DFT results

monoclinic Cu2CdSnSe3S (space group Cm, monoclinic) | r²SCAN+rVV10 | phonon mean free path at 50% cumulative lattice thermal conductivity at room temperature (BTE, r2SCAN) 186.5 nm | four-phonon scattering rate of heat-carrying phonons normalized to their total rate at room temperature (Boltzmann equation, r2SCAN functional) 19.7 %
β-tantalum hemihydride | G0W0 from r²SCAN | G0W0 quasiparticle lifetime of electrons 2 eV above the Fermi level 9.3 fs | mean free path for inelastic scattering of 2 eV electrons at the G0W0 level 7.6 nm | mean free path for inelastic scattering of 5 eV electrons at the G0W0 level 1.1 nm | G0W0 hole lifetime at 2 eV 4.1 fs | hot-hole inelastic mean free path λ_h at 2 eV from one-shot GW 1.2 nm